the study of adsorption in HSE06+D4 (starting from r2SCAN's structures) gives the stannite GaZn2CuS4 (101) surface (slab: large) an adsorption energy of CO by HSE06+D4 of -0.80 eV. r²SCAN predicts that the InSc3Bi4O16 (11-2) surface (P2, No. 3) has a surface energy of 1.06 J/m². r2SCAN+U predicts that La7Cu16ZrO32 (P1) has a bulk modulus of 160 GPa. r²SCAN gives Pt4CuAg2Au5 (Amm2) an energy of formation of 0.01 eV per atom. r²SCAN predicts that CuTa2S4 (Pmn21) has a net moment of 0.00 μB per atom. r2SCAN+D4 gives As2Se3 (Pna21) a theoretical band gap of 1.73 eV. In the lab, As2Se3 (amorphous) shows an optical gap of 1.7 eV (optical absorption edge). r²SCAN gives ScHfW3C5 (Pmm2) an energy of formation of -0.47 eV per atom. r²SCAN gives the TaNb2C2HS (0001) surface (P-3m1, No. 164) a work function of 6.22 eV. r²SCAN predicts that interstitial helium in Ga4Pt5Y2 (Pnnm, No. 58) (remark: in a cell of 44 atoms) has a binding energy of one added He atom of -1.03 eV and a volume that one added He atom takes up of 3.0 Å³. r²SCAN predicts that Nb6AsSeS6 (P-6, No. 174) has a net moment of 0.00 μB per atom. r2SCAN+rVV10 gives Al4Tb3PrCa4Te16 (P-1, No. 2) (remark: 4f moments left out) a net moment of 0.00 μB per atom. HSE predicts that MgNiHfTi3O10 (P2/m) has a net moment of 0.00 μB per atom. r²SCAN predicts that ZrMg4N4 (P2/c, No. 13) has a shear modulus of 68 GPa and a Young's modulus of 172 GPa. r²SCAN gives IrPd7S8 (P-4, No. 81) a net moment of 0.00 μB per atom. r²SCAN gives MoN2 (P-6m2, No. 187) a shear modulus of 218 GPa and a Young's modulus of 541 GPa. HSE predicts that BaK2O2 (P-3m1, No. 164) has a theoretical least direct gap of 4.16 eV and a theoretical band gap with spin-orbit coupling of 3.73 eV. r2SCAN+U predicts that Ni2MgO3 (Immm, No. 71) has a net moment of 0.00 μB per atom. r2SCAN+rVV10 gives Y2CClF (P3m1, No. 156) a net moment of 0.00 μB per atom. r2SCAN+rVV10 predicts that AlGa2P3HCl (C2/m, No. 12) has a shear modulus of 21 GPa and a Young's modulus of 54 GPa. r²SCAN predicts that Ni2Rh3Cd2Zn3Al (I4mm) has a density of 9.48 g/cm³, a cohesive energy of 3.68 eV/atom and a states at Fermi level of 0.404 per eV per atom. r²SCAN gives CdLi6Ge3Te2Se4S4 (Pc, No. 7) a volume of 24.1 Å³ per atom. r2SCAN+rVV10 gives CdP2O4F4 (P2/c, No. 13) a net moment of 0.00 μB per atom. HSE predicts that Si11C13 (P6_3cm, No. 185) has a net moment of 0.00 μB per atom. r²SCAN gives Pd3SrBaP3 (Immm, No. 71) an elongation of the equilibrium shape of 1.05, a flatness of the equilibrium shape of 1.01, a mean surface energy of the equilibrium shape of 0.73 J/m², a formation energy of a 5 nm particle of -0.857 eV per atom and a sphericity of the equilibrium shape of 0.90. r²SCAN predicts that MgSO4 (Cmcm) has a density of 3.02 g/cm³, an energy above competing phases of -79 meV/atom and a cohesive energy of 4.79 eV/atom. Experimentally, MgSO4 (Cmcm) has a density of 2.96 g/cm³ (orthorhombic). Experimentally, MgSO4 (phase not stated) has a cohesive energy of 2708.1 kJ/mol (298.15 K, atomisation enthalpy at 298 K). r²SCAN gives Ti3Ba6Te2O18 (Cm, No. 8) a density of 6.29 g/cm³, an energy above competing phases of 10 meV/atom and a cohesive energy of 5.62 eV/atom. r²SCAN predicts that Ta2Au2C (P-3m1) has a density of 16.49 g/cm³, a cohesive energy of 6.48 eV/atom and a states at Fermi level of 0.437 per eV per atom. HSE predicts that Ba4Be3SiO6N2 (Pmna) has a theoretical least direct gap of 4.26 eV. the study of doping limits (r2SCAN, against HSE06's band edges) gives double perovskite PtMgLa2O6 a n-type doping limit below the conduction-band bottom of 1.83 eV, a p-type doping limit above the valence-band top of 0.17 eV and a lower doping limit of 0.17 eV. r²SCAN predicts that TaMn2 (Fd-3m) has a density of 11.69 g/cm³, a cohesive energy of 4.83 eV/atom and a states at Fermi level of 0.87 per eV per atom. r2SCAN+U+rVV10 gives the (211) surface of CuAu2O4 (I41/a) (remark: may be polar) a surface energy of 1.49 J/m². r²SCAN gives Sc4SbO4(AsO4)3 (P-4m2) a density of 4.55 g/cm³, an energy above competing phases of 72 meV/atom and a cohesive energy of 5.45 eV/atom.